1. TiPt7 (I4/mmm), +1% biaxial strain in the (001) plane: GFN1-xTB (tight binding) mean atomic volume 17 Å^3/atom
2. Mg2Zn5O7 (Imm2), Imm2 order with 48% unlike pairs: vdW-DF mean atomic volume 13 Å^3/atom